First-principles data

ZrPdZn11 (space group P-1), neutral Zn vacancy (next to 2 Pd and 8 Zn), 26-atom cell, from the pure elements by PET-OMAD-S (machine-learned potential) => formation energy E<sub>f</sub> 1.03 eV
Cu<sub>2</sub>Pt<sub>3</sub>Ca (space group P6/mmm, #191), neutral Vac<sub>Cu</sub> defect, 36 atoms per supercell, pure elements as reference by SevenNet-l3i5 (machine-learned potential) => formation energy E<sub>f</sub> 0.80 eV
Co<sub>4</sub>HfY (space group F-43m, #216), neutral Vac<sub>Co</sub> defect, 24 atoms per supercell, pure elements as reference by DFT-PBEsol => formation energy E<sub>f</sub> 2.05 eV
Pd<sub>3</sub>Ca<sub>2</sub>Sb<sub>4</sub> (space group I4/mmm, #139), neutral Sb<sub>Pd</sub> defect (site 3 of 3), 36 atoms per supercell, pure elements as reference by DFT-r2SCAN => formation energy E<sub>f</sub> 2.49 eV
NiAsO<sub>2</sub> (space group P1, #1), neutral Vac<sub>Ni</sub> defect (next to 3 As and 2 O), 32 atoms per supercell, pure elements as reference by r2SCAN+rVV10 (remark: not the ground state; doubtful: it includes the strain energy of another functional's geometry) => formation energy E<sub>f</sub> 1.09 eV
SnZn<sub>2</sub>Ru<sub>4</sub>Ge (space group P4/mmm, #123), neutral Zn<sub>Ge</sub> defect, 32 atoms per supercell, pure elements as reference by DFT-HSE06 (remark: doubtful: it includes the strain energy of another functional's geometry) => formation energy E<sub>f</sub> 1.84 eV
Ca<sub>3</sub>Al<sub>3</sub>Si<sub>2</sub>TaO<sub>14</sub> (space group P321, #150), neutral Vac<sub>O</sub> defect (next to 1 Al and 1 Si), 46 atoms per supercell, pure elements as reference by DFT-r2SCAN => formation energy E<sub>f</sub> 6.21 eV
Ca2Pd6Ge3 (space group P31m), neutral Pd-on-Ge antisite, 33-atom cell, from the pure elements by DFT-PBEsol => formation energy E<sub>f</sub> 1.51 eV
Al<sub>2</sub>CuMo (space group Cmmm, #65), neutral N<sub>i</sub> defect, 32 atoms per supercell, pure elements as reference by DFT-PBEsol => formation energy E<sub>f</sub> -0.07 eV
InAuNiRh (space group F-43m, #216), neutral Vac<sub>Au</sub> defect, 32 atoms per supercell, pure elements as reference by MACE-MPA-0 (machine-learned potential) => formation energy E<sub>f</sub> 1.30 eV
ZrScMg (space group P4/nmm, #129), neutral Sc<sub>Zr</sub> defect, 24 atoms per supercell, pure elements as reference by DFT-HSE06 (remark: doubtful: it includes the strain energy of another functional's geometry) => formation energy E<sub>f</sub> 0.05 eV
Ta3NbW2Ru2 (space group Pmm2), neutral Nb-on-W antisite, 32-atom cell, from the pure elements by TM (remark: doubtful: it includes the strain energy of another functional's geometry) => formation energy E<sub>f</sub> 0.08 eV